Simulation summary

We ran vdW-DF-C09 on an Ir$_{W}$ center in Rh$_{3}$W (P6$_{3}$/mmc) (1 in 6) and found that its average DOS within approximately ±0.4 eV of the Fermi level is 0.911 states/eV per atom.

When AlGeLaPb (P3m1) is calculated with LDA (VWN), the average DOS within approximately ±0.4 eV of the Fermi level is 0.487 states/eV per atom.